Formula, Symmetry, Case, Functional, Remark, Surface energy [J m-2], measured
zincblende cadmium(II) telluride (110), -, 11.7 Å film, GGA-PBE, -, 0.21, -
cubic BeCo (110), #221, 7.3 Å film, MACE-MPA-0 (machine-learned potential), -, 2.69, -
tetragonal strontium titanium trioxide (100), -, 5.6 Å film, MACE-MPA-0+D3(BJ) (machine-learned potential), -, 1.19, -
hexagonal HfSiO₄ (hafnium(IV) silicate), #186, "(101̄0) facet, 5.1 Å film", revTPSS, -, 0.42, -
rhombohedral BiNaSe₂ (112̄0), #160, 7.4 Å film, GGA-PBE, doubtful: it includes the strain energy of another functional's geometry, 0.15, -
R-diniobium pentoxide (110), -, 3.7 Å film, LAK, doubtful: it includes the strain energy of another functional's geometry, 0.63, -
MnP-type platinum monogermanide (100), #62, 5.8 Å film, GGA-PBE, -, 1.22, -
ZnAl2, P-3m1, "(10-10) surface, 7.3 Å film", PBE+D3, doubtful: it includes the strain energy of another functional's geometry, 1.19, -
w-BN, P63mc, "(11-20) surface, 11.5 Å film", WC, doubtful: it includes the strain energy of another functional's geometry, 2.80, -
Ge3C, P-6m2, "(11-20) surface, 5.4 Å film", GGA-PBEsol, -, 0.34, -
tetragonal Nb₂PtRu (110), #123, 6.0 Å film, r²SCAN, -, 2.43, -
orthorhombic ordered GaP₀.₈As₀.₂ (100), #44, 7.9 Å film, GGA-PBE, -, 0.70, -
hcp elemental lead (0001), #194, 8.8 Å film, PET-OMAD-S (machine-learned potential), -, 0.35, "Pb (fcc, Fm-3m): mean surface energy 0.61 J/m² (value for 0 K)"
cubic BLi₂Pt₃ (001), #212, 5.1 Å film, PET-OMAD-S (machine-learned potential), -, 1.69, -
tetragonal scheelite BiVO4, I41/a, "(001) surface, 8.7 Å film", PBE+U, doubtful: it includes the strain energy of another functional's geometry, 0.35, -
PdNiSi2, Pmn21, "(100) surface, 10.2 Å film", PET-OMat-S (machine-learned potential), -, 1.35, -
silver subfluoride (Ag2F), P-3m1, "(11-20) surface, 7.4 Å film", r2SCAN+D3(BJ), doubtful: it includes the strain energy of another functional's geometry, 1.04, -
L11 CoPt (112̄0), -, 9.3 Å film, CHGNet 0.3.0 (machine-learned potential), -, 1.32, -
MgNiO2, R-3m, "(10-10) surface, 3.5 Å film", GGA-PBE, -, 1.53, -
cubic Ir₃Mo (111), #221, 4.4 Å film, GGA-PBE, doubtful: it includes the strain energy of another functional's geometry, 2.36, -
L11 CuNi (101̄0), -, 5.8 Å film, SevenNet-0 (machine-learned potential), -, 1.64, -
Y2AlSnSi2, C2/m, "(010) surface, 4.2 Å film", PET-OMat-S (machine-learned potential), -, 0.94, -
chalcopyrite CGSe (110), -, 7.9 Å film, GGA-PBEsol, -, 0.43, -
trigonal ordered Cd₀.₅Mg₀.₅Te (112̄0), #156, 9.1 Å film, r²SCAN, -, 0.29, -
tetragonal Al₄CuRu (101), #123, 6.7 Å film, GGA-PBEsol, -, 1.39, -
cubic Mg₃P₂ (trimagnesium diphosphide), #224, "(111) facet, 13.9 Å film", GGA-PBE, -, 0.38, -
trigonal Ga₃LiNa₂S₃Se₃ (101̄0), #157, 16.7 Å film, GGA-PBE, "doubtful: the cells may differ in a second way, such as a distortion that only some of them made, so their differences needn't come from the stated change", -0.23, -
CoO₂Pd delafossite (112̄0), -, 4.2 Å film, GGA-PBEsol, -, 1.73, -
orthorhombic K₂O₂Pd (010), #71, 5.3 Å film, MACE-MPA-0 (machine-learned potential), -, 0.34, -
rhombohedral ordered SnSe₀.₅Te₀.₅ (112̄0), #166, 4.3 Å film, LAK, doubtful: it includes the strain energy of another functional's geometry, 0.06, -
trigonal Al₂GaInO₆ (101̄0), #164, 5.4 Å film, revPBE, doubtful: it includes the strain energy of another functional's geometry, 0.78, -
monoclinic Ga₄Ni₃ (001), #12, 9.1 Å film, GGA-PBEsol, -, 1.34, -